tetragonal Mn1 Mo1 Ta2 (P4/mmm, no. 123), (110) slab, 4.4 Å film | PBEsol | computed bandgap: 0.00 eV
tetragonal Ag3 Y4 Zn1 (P4/mmm, no. 123), (110) slab, 5.0 Å film | r2SCAN | surface energy σ: 1.12 J/m^2
tetragonal Fe1 Pt5 (P4/mmm, no. 123), (110) slab, 7.7 Å film | PBEsol | surface energy σ: 2.28 J/m^2
α-silver aluminium oxide, sulfur dopant on an oxygen site, 1 in 26 | HSE06 (remark: doubtful: it includes the strain energy of another functional's geometry) | ΔE_sub: 3.74 eV
trigonal Al1 Mo2 (P-3m1, no. 164), (10-11) slab, 4.4 Å film | HSE06 (remark: doubtful: it includes the strain energy of another functional's geometry) | surface energy σ: 2.56 J/m^2
orthorhombic Ag1 Au2 (Cmcm, no. 63), (100) slab, 4.1 Å film | WC (remark: doubtful) | electronic DOS in a window of about ±0.2 eV centered on the Fermi energy: 0.289 states/eV per atom
Pt1 Rh8, thin (110)-oriented layer, about 11 Å thick ({100} on the underlying cubic axes), with Au for the outermost Rh | r2SCAN | electronic DOS in a window of about ±0.2 eV centered on the Fermi energy: 1.156 states/eV per atom
trigonal C8 Nb3 Si5 (P3m1, no. 156) | LDA (remark: doubtful: it includes the strain energy of another functional's geometry) | formation energy from the elements: 0.07 eV/atom
orthorhombic Co5 V1 (Cmmm, no. 65), (100) slab, 8.7 Å film | PBEsol (remark: doubtful) | magnetic moment per atom: 0.89 μ_B/atom
monoclinic Lu2 Na2 O1 S3 (C2, no. 5) | HSE06 (remark: doubtful: the cell's symmetry or starting geometry may have kept it from a lower structure) | density ρ: 5.409 g/cm^3 | average nearest-neighbor distance: 2.506 angstrom | average distance d_avg from O to the 5 nearest atoms: 2.561 angstrom | average distance d_avg from S to the 5 nearest atoms: 2.684 angstrom
tetragonal Al1 Co1 Ir1 Ti1 (P4mm, no. 99), (110) slab, 6.4 Å film | HSE06 | vacuum work function: 4.91 eV
monoclinic Al1 As1 Ga4 Sb4 (Cm, no. 8) | MS-PBEl | electronic DOS in a window of about ±0.4 eV centered on the Fermi energy: 0.046 states/eV per atom
orthorhombic S3 Se1 Sn1 Zr1 (Pmn21, no. 31), neutral zirconium interstitial, 24-atom cell, from the pure elements | r2SCAN+D3(BJ) | formation energy: -3.74 eV
trigonal Al1 Ga7 N6 P2 (P3m1, no. 156) | HISS | electronic DOS in a window of about ±0.4 eV centered on the Fermi energy: 0.020 states/eV per atom
orthorhombic Al5 Cu1 (Pmmm, no. 47), (110) slab, 6.7 Å film | r2SCAN | vacuum work function: 4.04 eV
tetragonal Cu1 F4 Sr1 (I4/mcm, no. 140), chlorine dopant on a fluorine site, 1 in 16 | HSE06 | computed electronic gap between occupied and empty levels: 4.630 eV | net spin magnetic moment per cell: 4 μB | largest atomic spin magnetic moment: 0.832 μB
monoclinic Bi1 Co1 La4 Sn1 (P21/m, no. 11) | r2SCAN | length of lattice vector a: 7.092 angstrom | cell length b: 7.095 angstrom | c lattice constant: 9.597 angstrom
tetragonal Al2 Si1 Te1 (I-42d, no. 122) | HSE06 (remark: doubtful) | average electron effective mass: 0.33 m_0
monoclinic Co2 Ni3 Pt2 (C2/m, no. 12) | r2SCAN | longitudinal sound velocity v_l (polycrystalline): 5.101 km/s | polycrystalline transverse sound velocity: 2.651 km/s | Debye temperature from elastic constants: 384.2 K
tetragonal Ir3 Zn1 (I4/mmm, no. 139), silver dopant on a zinc site, 1 in 8 | r2SCAN | ΔE_sub: 1.85 eV
rhombohedral As4 P1 Se3 Y8 (R-3m, no. 166), neutral phosphorus-on-arsenic antisite (site 1 of 2), 32-atom cell, from the pure elements | optPBE-vdW (remark: doubtful: it includes the strain energy of another functional's geometry) | formation energy: -0.21 eV
Na2TiGeO5 (P4/nmm), In substituting for Ge, 1 in 4 | r2SCAN | net spin magnetic moment per cell: 1 μB | largest atomic spin magnetic moment: 0.097 μB
orthorhombic ordered Sn0.75Ge0.25Se (Pmn21, no. 31), arsenic dopant on a selenium site (site 2 of 3), 1 in 16 | revTPSS | computed largest E_g near the Fermi energy: 0.308 eV | computed electronic gap between occupied and empty levels: 0.000 eV
orthorhombic Nb1 Ni2 (Cmcm, no. 63) | r2SCAN | electronic DOS in a window of about ±0.2 eV centered on the Fermi energy: 0.584 states/eV per atom